Calculated properties

Ti2MoWSe2S2 [P3m1], (1,1) superlattice; DFT (PBE); formation energy -0.59 eV per atom
AgNi2In [P4/mmm]; MACE-MPA-0 (machine-learned potential); formation energy 0.03 eV per atom
Ti4Si2PbGe [Pmmm], (1,1) superlattice; DFT (PBE) (remark: doubtful: the cell's symmetry or starting geometry may have kept it from a lower structure); formation energy -0.25 eV per atom
CoPtNi2Cu2 [P3m1], 1 + 1 superlattice; r²SCAN+rVV10 (remark: doubtful: it includes the strain energy of another functional's geometry); formation energy 0.06 eV per atom